Calculated properties

DD-PBE0 run on ordered Sc0.5Al0.5N (space group P4/mmm), at 4 GPa finished: calculated smallest direct gap = 1.339 eV
evGW0@r²SCAN run on Sr4HfGe3O12 (space group P-1), on the lattice of Ca4HfGe3O12 finished: calculated smallest direct gap = 5.657 eV
GGA-PBEsol run on TiGeO4 (space group P2/c) finished: calculated smallest direct gap = 2.534 eV
TASK run on MgCdSSe (space group P3m1), +1% biaxial strain in the (0001) plane finished: calculated smallest direct gap = 2.827 eV
GGA-PBEsol run on BeHg2ZnTe4 (space group R3m), -1.2% biaxial strain in the (10-10) plane (remark: doubtful: the gap is so narrow that the bands may be crossed or inverted) finished: calculated smallest direct gap = 0.043 eV
HSE run on LuScB2O6 (space group R-3), -0.5% uniaxial strain along [0001] finished: calculated smallest direct gap = 6.597 eV, energy relative to the unstrained cell = 0.120 meV/atom, uniaxial stress, positive in tension = -0.710 GPa
HSE run on Pb3GeS4 (space group R-3m), on the lattice of Pb3SnS4 finished: calculated smallest direct gap = 0.869 eV
HISS run on ordered AgTe0.5S1.5 (space group Cc) finished: calculated smallest direct gap = 2.294 eV